{"compound": "2H-moly disulfide", "space_group": "P63/mmc, no. 194", "system": "V_S–Re_Mo pair, 2H polytype, at the measured lattice, charge +1, atom: S with 1 Re at 2.37 Å and 2 Mo at 2.40 to 2.41 Å, 2.4 Å from the defect", "method": "PBEsol ΔSCF on r2SCAN geometries", "remark": "such values missed their lab check, which had only other elements; less sure, as charge may have moved towards the hole", "S 2p core-level shift relative to the perfect crystal [eV]": 0.64}
{"compound": "Ni2Al3", "space_group": "P-3m1", "system": "Ti on Ni's site", "method": "PBEsol on r2SCAN geometries", "remark": "not checked against measurements", "solution energy of Ti relative to bulk Ti and bulk Ni [eV]": 2.97}
{"compound": "amorphous SiO2 on amorphous InGaZnO4 (model 2)", "system": "O atom (bonded to 1 Ga at 1.82 Å, 1 Zn at 1.98 Å and 1 In at 2.05 Å; 2.1 Å from the defect's centre; 1.8 Å into the amorphous InGaZnO4 from the interface) at a Ga vacancy with added H (charge -2; 1.1 Å into the amorphous InGaZnO4 from the interface) in a stack", "method": "HSE06 ΔSCF", "remark": "atoms' shifts narrowly missed their lab check; one small model of the interface; includes a wider rearrangement of the stack; atoms move off their sites", "O 1s chemical shift relative to the same atom in the absence of the defect [eV]": -1.63}
{"compound": "F on N's site with added H near the interface of Si3N4 on the polar faces of GaN", "system": "1.2 Å into the GaN from interface 1, the Ga face, (0001), of GaN against Si3N4", "method": "r²SCAN", "remark": "one site in one model; one charge is only metastable; includes a wider rearrangement of the stack; its rebonding leaves an atom further out short of a bond; the same calculation in HSE06 missed its lab check", "+1/0 trap level above the GaN valence band edge [eV]": 3.73, "+1/-1 trap level above the GaN valence band edge [eV]": 3.19, "0/-1 trap level above the GaN valence band edge [eV]": 2.64}
{"compound": "an O vacancy in amorphous Sn-Zn oxide (Sn:Zn = 1:1)", "method": "r²SCAN", "remark": "a learned potential made the glass; not checked against measurements", "site-to-site standard deviation of the minimum single-hop vacancy migration barrier, q = +2 [eV]": 0.27}
{"compound": "the reaction O2* → 2 O* on Ru(0001) precovered with 5.9 CH3 per nm²", "system": "1.02 nm² cell", "method": "RPBE//rev-vdW-DF2", "remark": "an adsorbed state may be short-lived", "E_a from the adsorbed reactant [eV]": 0.06}
{"compound": "perovskite SrZrO3 with 1 Bi for Sr and 1 Na for Sr in 8 formula units", "system": "lowest arrangement found, stress-free, space group Pm, pseudocubic axes a ≤ b ≤ c, single domain at 0 K and fixed strain", "method": "DFT-LDA", "remark": "the same calculation in r2SCAN+rVV10 missed its lab check; a very soft mode makes the permittivity uncertain along one axis; functionals give different space groups; the cell is polar, so this may be a frozen ferroelectric's response", "minimum principal static relative permittivity": 37.5, "intermediate principal static relative permittivity": 50.2, "maximum principal static relative permittivity": 61.3}
{"compound": "α-aluminum(III) oxide", "space_group": "R-3c, no. 167", "system": "Hf_Al–F_O pair, charge +1, spin 1/2, about C1 symmetry, nucleus: O with 3 Al at 1.81 to 1.96 Å and 1 Hf at 2.12 Å, 2.12 Å from the atom with the most spin", "method": "r2SCAN on HSE06 geometries", "remark": "in a test radical the isotropic part was over 25% off the all-electron value", "a_iso(¹⁷O) [MHz]": -35.0, "¹⁷O anisotropic hfi parameter (A∥ − a)/2 [MHz]": -8.16}
{"compound": "outward diffusion of F at the Al-terminated Al3Ti(110) surface", "system": "1.4 F atoms/nm², from its most stable site 2.15 to 5 Å deep to that up to 2.15 Å deep", "method": "r2SCAN+rVV10 + harmonic transition-state theory on rescaled rev-vdW-DF2 geometries and vibrations", "remark": "not checked against measurements; almost no barrier, so only a formal rate", "log10 of the rate coefficient in 1/s at 200 °C": 12.3, "log10 of the rate coefficient in 1/s at 300 °C": 12.4, "log10 of the rate coefficient in 1/s at 400 °C": 12.5}
{"compound": "hydrolysis of the Si–O bond in the SiO2 cluster model Si(OH)2F-OSiH3 by H2O in aqueous solution", "system": "no further explicit waters, etchant at 1 mol/L, an alternative to the lowest path found, associative path", "method": "LC-ωPBE-D3(BJ)/SMD//B3LYP-D4", "remark": "this method missed its lab check", "free energy of activation ΔG_act (25 °C, max. rise from reactants or any prior minimum) [kJ mol⁻¹]": 126.5}
{"compound": "O vacancy with added H near the interface of SiO2 on relaxed Si0.5Ge0.5(001)", "system": "0.0 Å into the amorphous SiO2 from interface 1", "method": "r²SCAN", "remark": "one site in one model; a metastable level in HSE06; the same calculation in HSE06 missed its lab check", "+1/0 trap level above the Si0.5Ge0.5 valence band edge [eV]": 0.36}
{"compound": "tetragonal copper dialuminide (CuAl2)", "space_group": "I4/mcm, no. 140", "system": "substitutional Mn-Mn pair on Cu sites, θ phase structure, 96-site supercell, 2.33 Å apart, on lattice sites 2.40 Å apart, sharing 4 host neighbours, antiparallel moments", "method": "r²SCAN", "remark": "not checked against measurements; the functionals find different magnetic states", "E(parallel) − E(this state) [eV]": 0.024}
{"compound": "cubic AlOs", "space_group": "Pm-3m, no. 221", "system": "vacancy-assisted rhenium migration, on Al's site, paired with a vacancy of Al", "method": "optB86b-vdW on r2SCAN geometries", "remark": "the same calculation in r2SCAN missed its lab check", "Q at fixed vacancy concentration [eV]": 4.69}
{"compound": "Ge(111), with one Br on each top Ge atom", "system": "etch step Cl2(g) → Cl (on a further Br) + Cl (on a further Ge), with the surface's Ge-Br parted, which frees BrCl (the first reaction of Cl2 near the Ge-Ge back bond of (*Ge)3GeBr), 1.25 nm² cell", "method": "HSE06-D3(BJ)//r2SCAN+rVV10", "remark": "not checked against measurements", "energy of adsorption before the reaction step (negative if bound) [eV]": -0.19, "energy of reaction, separated reactants to product [eV]": -0.47}
{"compound": "Si2H6* → 2 SiH3* reaction on the mixed cobalt/silicon-terminated CoSi(100) carrying 4.3 PF3 nm⁻²", "system": "1.17 nm² cell", "method": "rev-vdW-DF2", "remark": "not checked against measurements", "surface reaction energy ΔE, each adsorbate in its own cell [eV]": -0.82}
{"compound": "β-trisilicon tetranitride", "system": "H_i–H_i pair, net spin 1 μB at charge -1 and 0 μB at charge -2, in a metastable form at charge -2", "method": "DD-r2SCAN", "remark": "one charge is never the lowest (negative U); the pair isn't bound at some charges", "(−/2−) level relative to the valence band maximum [eV]": 6.12, "(−/2−) level's depth below the conduction band minimum [eV]": 0.83}
{"compound": "the reaction TaBr5* → TaBr4* + Br* on Al-terminated Al3Ta(110) precovered with 17.2 Al per nm²", "system": "1.4 nm² cell", "method": "harmonic transition-state theory on RPBE//rev-vdW-DF2", "remark": "the saddle has no imaginary mode on a rigid slab; may be too fast, as any rise to the separated fragments isn't counted; the reactant is unbound in this method, so this means little", "200 °C forward rate constant, log10(k/s⁻¹)": 8.9, "300 °C forward rate constant, log10(k/s⁻¹)": 9.4, "400 °C forward rate constant, log10(k/s⁻¹)": 9.8}
{"compound": "β-gallium sesquioxide", "space_group": "C2/m, no. 12", "system": "N_O–Ca_Ga pair, charge +3, spin 1/2, on the O site with 3 Ga at a mean 1.91 Å and the Ga site with 6 O at a mean 2.00 Å, about C1 symmetry, nucleus: N with 2 O at 1.33 to 1.36 Å and 1 Ga at 2.24 Å, part of the defect and with the most spin", "method": "HSE", "isotropic hyperfine parameter A_iso of ¹⁴N [MHz]": 43.0, "¹⁴N anisotropic hyperfine constant b (A∥ = a + 2b) [MHz]": 38.7, "quadrupolar coupling constant C_Q for nitrogen-14 [MHz]": 4.50, "EFG asymmetry parameter η": 0.38, "spin-up minus spin-down electron count in the atom's Voronoi cell [electrons]": 0.641, "spin-up minus spin-down s occupation in the atom's PAW sphere [electrons]": 0.023}
{"compound": "Ta(CO)* + CO* formation from Ta(CO)2* on the (10-11) plane of ε-TaN with a terminating N layer", "method": "harmonic transition-state theory on r2SCAN+rVV10//rev-vdW-DF2", "remark": "the same calculation in rev-vdW-DF2 missed its lab check on barriers; a lower minimum than the products' lies just after the saddle", "log10(k_rev/s⁻¹) at 300 °C, per site at unit coverages": 12.4}
{"compound": "monoclinic Al7BN8", "space_group": "Cm, no. 8", "system": "Si_i, an ordered alloy", "method": "HSE", "remark": "a lower state may be missing; not converged with the cell's size; this method missed its lab check on levels", "0–0 transition energy for hole capture starting from charge state +1 [eV]": 3.18, "E_rel (h⁺ capture at q = +1) [eV]": 0.97, "mean phonon energy E_ph for capture of a hole by the +1 charge state [meV]": 101, "lower bound to the Huang-Rhys S factor for hole capture at a centre in charge state +1": 9.5, "classical barrier ΔE_b for non-radiative hole capture in the +1 charge state [eV]": 1.27, "peak emission energy E_em for hole capture at charge +1 (if radiative) [eV]": 2.22}
{"compound": "interstitial H in amorphous In-Ge-O with an In/Ge atomic ratio of 5/1", "system": "mean over sites", "method": "DD-PBE0", "remark": "a learned potential made the glass; not checked against measurements", "lowest single-hop barrier for proton transfer to another O, charge +1 [eV]": 0.70}
{"compound": "tetragonal hafnium(IV) silicate (HfSiO4)", "space_group": "I41/amd, no. 141", "system": "H_i–Ti_Hf pair, charge 0, spin 1/2, about C1 symmetry, nucleus: Ti with 8 O at 2.03 to 2.33 Å, part of the defect and with the most spin", "method": "DD-PBE0 on HSE06 geometries", "remark": "transition-metal guests' couplings missed their lab check; the orbital term is left out, and may be large", "dipolar hyperfine constant T for ⁴⁷Ti (A∥ = a_iso + 2T) [MHz]": 18.8}
{"compound": "adsorbate-free wurtzite-structure ZnO(10-10)", "system": "ordered monolayer of C6H6O (R-OH → RO* + H*, R = phenyl, H* on a surface anion), 2.39 molecules per nm², 2 per cell", "method": "rev-vdW-DF2", "remark": "not checked against measurements", "ΔE_rxn per molecule (vs uncoated surface + gas, negative if favourable) [eV]": -2.08, "area-normalised energy of reaction between the uncoated substrate and the vapour (negative when exothermic) [eV/nm²]": -5.0}
{"compound": "otherwise H-saturated Si(110) surface", "system": "band of the Si-H stretch of SiH bonded to three Si (one mode per cell) at the reacting site after the step Si2H6(g) → SiH3* + SiH3* (at two bonded surface atoms (bare Si and bare Ge)), 1.3 nm² cell", "method": "rev-vdW-DF2", "remark": "not checked against measurements; the product may have lower forms", "I_IR per cell (E ⊥ surface) [km/mol]": 6.3}
{"compound": "fluorinated m-ZrO2(-111) with 18.0 F/nm²", "system": "reaction Zr(dmae)2* + F* + Hdmae(g) → Zr(dmae)3* + HF(g) (dmae = 2-dimethylaminoethoxide) at a top Zr atom (originally bonded to 6 F; already out on the surface, 6.4 Å from its lattice site), in a rebuilt form of the surface, 1.33 nm² cell", "method": "RPBE//r2SCAN+rVV10", "remark": "not checked against measurements; crowded by its periodic images; includes a rearrangement of the surface; the surface has many rebuilt forms, and lower ones may exist; the surface is metastable, as it has a lower form", "reaction energy of the ligand's uptake [eV]": 1.05}
{"compound": "adsorbate-free W(110)", "system": "C atom (bonded to 3 H and C; 4.2 Å above the adsorbate-free surface's top heavy atom) of intact adsorbed ZnEt2, coverage 0.88 per nm²", "method": "RPBE ΔSCF on r2SCAN+rVV10 geometries", "remark": "its lab check passed, but had no case like this; at best metastable, as a reacted form is lower; a charge-transfer final state, so the main line may lie higher", "E_B(C 1s) (E_F = 0, calibrated to one experimental line) [eV]": 284.38}
{"compound": "amorphous In-Ga mixed oxide with a molar In-to-Ga ratio of 3:1", "system": "O atom (neighbours Ga at 1.87 Å (which has 5 O), Ga at 1.92 Å (4 O), In at 2.33 Å (6 O), In at 2.45 Å (6 O); 1.84 Å from the defect) at an O vacancy (charge +2; the missing O was bonded to 3 In and 1 Ga; nearest metals In at 2.1 Å, Ga at 2.4 Å, In at 2.5 Å, In at 2.7 Å and Ga at 3.3 Å)", "method": "r2SCAN ΔSCF", "remark": "not checked against measurements; a learned potential made the glass; without the cell's charged background, about 0.2 eV higher per unit of positive charge", "O 1s core-level shift (CLS) from the mean O binding energy in the pristine film [eV]": 0.55}
{"compound": "hexagonal lanthanum sesquioxide", "system": "Si_La–Al_La pair, charge -1, C1 symmetry", "method": "r²SCAN", "remark": "the structure may be metastable in r2SCAN", "average distance between the defect Si atom and 2 neighboring O atoms [Å]": 1.714, "average distance between the defect Al atom and 4 neighboring O atoms [Å]": 1.793, "total spin moment m_spin [Bohr magnetons]": 0}
{"compound": "pristine Cu2O(111)", "system": "N atom (bonded to 2 C and Hf) of intact adsorbed HfCp(NMe2)3, coverage 0.81 per nm²", "method": "r2SCAN ΔSCF on r2SCAN+rVV10 geometries", "remark": "its lab check passed, but had no case like this; another termination may be more stable; the surface is metastable, as it has a lower form; partly dissociated, with a bond stretched by over 18%", "N 1s binding energy (referenced to the vacuum level of the adsorbate-free surface, calibrated to one measured line) [eV]": 402.95}
{"compound": "α-cristobalite SiO2(101) surface with 4.9 single silanol groups/nm²", "system": "reaction Al-O-H* + InMe3 → Al-O-InMe2* + CH4 (next cycle's ligand exchange; following O-H* + AlMe3 → O-AlMe2* + CH4 and then O-AlMe2* + H2O → O-AlMe(OH)* + CH4 and then O-AlMe(OH)* + H2O → O-Al(OH)2* + CH4; the grafted Al is bonded to one O and one OH of the surface), 1.63 nm² cell", "method": "HSE06-D3(BJ)//r2SCAN+rVV10", "remark": "the reference surface relaxed to a lower form; the starting fragment isn't quite the equation's", "position of the reacted slab's lowest empty electronic state relative to E_vac after release of any product gas [eV]": -1.08}
{"compound": "CoF on Co/Si-terminated CoSi2(110)", "method": "rev-vdW-DF2", "remark": "this method missed its lab check; some starts fell apart, so it may be short-lived", "reaction energy of formation from solid cobalt, gaseous HF and gaseous H2 [eV]": 0.01}
{"compound": "bare Rh(111)", "system": "surface Rh atom (bonded to 9 Rh, and to C of the adsorbate; 0.1 Å above the adsorbate-free surface's top heavy atom; one of 2 alike) beside reacted Cr(CO)6 (split into C4CrO4 (on Rh) and 2 × CO (on Rh)), coverage 1.01 per nm²", "method": "RPBE ΔSCF on r2SCAN+rVV10 geometries", "remark": "its lab check passed, but had no case like this; other products may be lower", "E_B(Rh 3d5/2) (E_F = 0, calibrated to one experimental line) [eV]": 306.84, "Rh 3d5/2 relative binding energy (substrate line set to zero) [eV]": -0.38}